## perovskite NaMgF3 (Pnma, #62), +3% uniaxial strain along [100]
PBE+D3 results
CBM effective mass: 0.53 m0

## Sr2LaNbO6 (Amm2, #38)
PBE results
CBM effective mass: 0.57 m0

## PbSi2N4 (P2_1/m, #11)
GLLB-SC results
CBM effective mass: 0.41 m0

## TiSn2S4Se2 (P-3m1, #164)
PBE+D3(BJ) results
remark: doubtful: the gap is so narrow that the bands may be inverted
CBM effective mass: 0.88 m0

## SiO2 (P6_222, #180)
mBJ results
CBM effective mass: 0.58 m0
expt.: SiO2 (amorphous): electron mass = 0.5 m_e (film, tunnelling effective mass, thermally grown thin oxide, Fowler-Nordheim tunnelling)

## demicheleite-(Br) (BiSBr) (Pnma), +3.6% uniaxial strain along [010]
PBE+D3(BJ) results
CBM effective mass: 0.39 m0

## CdPbSTe (R3m, #160)
r2SCAN results
CBM effective mass: 0.20 m0

## Hf2ZrSnO8 (P1, #1), +2.4% uniaxial strain along [001], other dimensions held
vdW-DF-C09 results
remark: doubtful
CBM effective mass: 1.39 m0

## YSc2InN4 (P2/m, #10), +2.4% biaxial strain in the (001) plane
PBEsol results
CBM effective mass: 0.28 m0

## SrPbHfTiO6 (Pmmm, #47)
mBJ results
CBM effective mass: 1.10 m0

## W4Se5Te3 (P3m1, #156), -1% uniaxial strain along [1-100]
LDA results
remark: doubtful
CBM effective mass: 0.43 m0

## PbBeSSe (P6_3mc, #186)
r2SCAN results
CBM effective mass: 0.36 m0

## HfSiC2 (P3m1), +2% uniaxial strain along [0001]
r2SCAN results
CBM effective mass: 0.39 m0

## BiSbGa2Te6, ultrathin sheet, +6% biaxial strain in its plane
PBE results
CBM effective mass: 0.19 m0

## BaCaTi2O6 (Pm, #6)
LDA results
CBM effective mass: 0.63 m0

## Ag5Cl3I2 (Immm, #71), +1% biaxial strain in the (001) plane
PBEsol results
CBM effective mass: 0.20 m0

## MgZnO2 (Cm, #8), +3% uniaxial strain along [001]
PW91 results
CBM effective mass: 0.26 m0

## tetragonal BiFeO3
rev-vdW-DF2 results
CBM effective mass: 1.72 m0

## CaMgOS (Pmmm)
PBE results
CBM effective mass: 0.24 m0

## In4Ga3AlN8 (Pm, #6), +2% biaxial strain in the (001) plane
PBE results
CBM effective mass: 0.07 m0

## ScInGa2Se6 (R3)
WC results
CBM effective mass: 0.07 m0

## Hf2SnO6 (P-3m1, #164)
SCAN results
CBM effective mass: 0.61 m0

## GaTiTaO6 (P42nm)
PBEsol+U results
CBM effective mass: 0.92 m0

## WMoSe3Te (P3m1), -2.25% uniaxial strain along [11-20], other dimensions held
GLLB-SC results
remark: doubtful
CBM effective mass: 0.51 m0